Simulation summary

CoTe₂ in Pnma
functional: r2SCAN
bulk elastic modulus: 66 GPa

KBa₃Hf₂Nb₂O₁₂ in P4/mmm
functional: r²SCAN+rVV10
formation enthalpy: -3.4 eV atom⁻¹

Hg₂GeSe₄ in I-42m
functional: an optimally tuned hybrid (PBE-based)
tuned short-range exact-exchange admixture: 26.6 %
position variance ⟨r²⟩ − ⟨r⟩² of the tuning Wannier function: 2.71 Å²

YSc₂ZrTiN₅ in R3m, spin-orbit: if heavy
functional: r2SCAN
logarithmic average phonon frequency ω_log: 35.5 meV
clean-limit London penetration depth (r2SCAN, with any spin-orbit correction): 52 nm
clean-limit coherence length (r2SCAN, with any SOC correction): 234 nm
relative width of the superconducting gap distribution on the Fermi surface in r2SCAN, with any spin-orbit coupling correction: 35 %
λ⟨ω²⟩ (r2SCAN, with any SOC correction): 948 meV²

CdPt₃O₆ in Cmmm
functional: r2SCAN
volumetric mass density: 11.23 g/cm^3
energy above the convex hull of competing phases: -60 meV per atom
crystal binding energy relative to isolated atoms: 4.35 eV atom⁻¹

Mg₂Ir₃Ge₅ in I-43m
functional: r2SCAN
shear modulus of elasticity: 64 GPa
elastic modulus (E): 169 GPa

Tl4RaSe7 in Pmn21
functional: HSE06
calculated minimum direct band gap: 0.97 eV
calculated band gap with SOC: 0.90 eV

In4ZrTiSe10 in P1
functional: r²SCAN+rVV10
V/N: 26 Å3/atom

Cs2SnI6 in Fm-3m, carriers: holes
functional: HSE06
smallest principal hole effective mass (HSE06): 0.92 m_e
largest eigenvalue of the HSE06 hole effective mass tensor: 0.92 m_e
m*_DOS,h (HSE06): 1.32 m_e
assured valence-band density of states effective mass at the HSE06 level: 1.32 m_e
valence band complexity factor N_v*K* from HSE06: 1.7
assured N_v*K* for holes (HSE06): 1.7

BaPb₁₄Ti₁₆SnO₄₈ in Pmm2
functional: r²SCAN, an upper bound
stabilisation energy of the polar phase relative to the non-polar reference: 34.5 meV per atom
polarisation switching energy barrier E_b: 34.5 meV per atom

Hg₉Al₂Ge₄F₂₄ in P-3
functional: r²SCAN+D4
volumetric mass density: 7.60 g/cm^3
energy above the convex hull of competing phases: 31 meV per atom
DOS at E_F: 0.06 per eV per atom

HgGa₂Si₄Se₂ in P6₃/mmc, carriers: electrons
functional: HSE06 with spin-orbit coupling where it matters, at 300 K
density of states effective mass for electrons m_de with the HSE06 hybrid functional: 1.43 m_e